When an In atom (bonded to 6 O at 2.05 to 2.53 Å) in amorphous 4:1:1 indium-gallium-zinc oxide (pristine, quenched model 5) is calculated with DFT-r2SCAN (remark: such values missed their lab check, which had only other elements; a learned potential made the glass), the C_Q (e²qQ/h) of ¹¹⁵In is 231 MHz and the electric field gradient asymmetry parameter is 0.81.
We ran LAK on r2SCAN geometries on an In atom (neighbours O at 2.13, 2.15, 2.16, 2.20 and 2.22 Å; H at 1.88 Å; nearest metal Ga at 3.08 Å; 1.88 Å from the defect) at an O vacancy holding two H (charge +2; as one H on metal and a hydroxyl; the missing O was bonded to 2 In and 1 Ga; nearest metals In at 2.0 Å, In at 2.1 Å, Ga at 2.8 Å, Ga at 3.0 Å and Ga at 3.4 Å) in amorphous 3:2:1 indium-gallium-zinc oxide (remark: such values missed their lab check, which had only other elements; a learned potential made the glass; the sign means little, as η is near 1) and found that its C_Q (e²qQ/h) of ¹¹⁵In is 113 MHz and its electric field gradient asymmetry parameter is 0.92.
We ran LAK on r2SCAN geometries on an In atom (bonded to 5 O and 1 H; to 6 O without the defect; 2.31 Å from the defect) at an O vacancy holding two H (charge +2; as one H on metal and a hydroxyl; the missing O was bonded to 4 In; nearest metals In at 1.9 Å, In at 2.4 Å, In at 2.5 Å, In at 2.9 Å and Zn at 3.5 Å) in a-InZnO (In:Zn = 2:1) (remark: such values missed their lab check, which had only other elements; a learned potential made the glass) and found that its C_Q (e²qQ/h) of ¹¹⁵In is 273 MHz.
We ran DFT-r2SCAN on an In atom (bonded to 6 O at 2.13 to 2.32 Å) in a-InGaO (In:Ga = 2:1) (pristine, quenched model 7) (remark: such values missed their lab check, which had only other elements; a learned potential made the glass) and found that its C_Q (e²qQ/h) of ¹¹⁵In is -187 MHz and its electric field gradient asymmetry parameter is 0.37.
When an In atom (bonded to 6 O at 2.15 to 2.26 Å) in amorphous In-Ga oxide (In:Ga = 3:1) (defect-free, quenched sample 5) is calculated with HSE06 on r2SCAN geometries (remark: such values missed their lab check, which had only other elements; a learned potential made the glass), the C_Q (e²qQ/h) of ¹¹⁵In is 123 MHz.
When an In atom (bonded to 5 O and 1 H; to 6 O without the defect; 2.27 Å from the defect) at interstitial H (charge -1; as H on metal; nearest metals In at 1.8 Å, In at 2.3 Å, In at 2.4 Å, In at 3.6 Å and In at 3.7 Å) in amorphous In-Zn oxide (In:Zn = 5:1) is calculated with DFT-r2SCAN (remark: such values missed their lab check, which had only other elements; a learned potential made the glass; usually not the lowest form at this charge; includes a lasting rearrangement of the glass; the sign means little, as η is near 1), the C_Q (e²qQ/h) of ¹¹⁵In is 155 MHz and the electric field gradient asymmetry parameter is 0.99.
When an In atom (bonded to 6 O at 2.00 to 2.61 Å) in amorphous In-Ga oxide (In:Ga = 1:2) (defect-free, quenched sample 7) is calculated with HSE06 on r2SCAN geometries (remark: such values missed their lab check, which had only other elements; a learned potential made the glass), the C_Q (e²qQ/h) of ¹¹⁵In is -371 MHz.